First-principles data

rhombohedral RbReF6 in R-3m / r²SCAN / unsigned on-site spin magnetic moment (Re, w/ SOC): 0.88 μB / total spin magnetic moment with spin-orbit coupling: 1.93 μB per formula unit
HfFePt2 in P4/mmm / r²SCAN / unsigned on-site spin magnetic moment (Hf, w/ SOC): 0.28 μB / unsigned on-site spin magnetic moment (Fe, w/ SOC): 2.67 μB / total spin magnetic moment with spin-orbit coupling: 2.13 μB per formula unit
monoclinic ordered Na0.5Li1.5PaTe3 in C2/m / r2SCAN+rVV10 / unsigned on-site spin magnetic moment (Pa, w/ SOC): 0.94 μB
rhombohedral Li4AgPu3S8 in R-3m / r²SCAN / unsigned on-site spin magnetic moment (Pu, w/ SOC): 4.08 μB / total spin magnetic moment with spin-orbit coupling: 12.53 μB per formula unit
trigonal Ti2W in P-3m1 / r²SCAN / unsigned on-site spin magnetic moment (Ti, w/ SOC): 0.44 μB
triclinic UTe2Br6 in P-1 / r2SCAN+rVV10 / unsigned on-site spin magnetic moment (U, w/ SOC): 1.09 μB
tetragonal NpBe2Si2 in P4/nmm / r²SCAN / unsigned on-site spin magnetic moment (Np, w/ SOC): 3.34 μB / total spin magnetic moment with spin-orbit coupling: 3.77 μB per formula unit
tetragonal Cu2MnSb in P4/mmm / r²SCAN / unsigned on-site spin magnetic moment (Mn, w/ SOC): 3.87 μB
monoclinic RbWOBr4 in C2/m / r2SCAN+U+rVV10 / unsigned on-site spin magnetic moment (W, w/ SOC): 0.44 μB
monoclinic Tl2NpBr2Cl4 in C2/m / r2SCAN+rVV10 / unsigned on-site spin magnetic moment (Np, w/ SOC): 2.72 μB
V4Co2Ir3 in C2/m / r²SCAN / unsigned on-site spin magnetic moment (Co, w/ SOC): 1.18 μB
triclinic Sr2ScWO6 in P-1 / r2SCAN+U / unsigned on-site spin magnetic moment (W, w/ SOC): 0.39 μB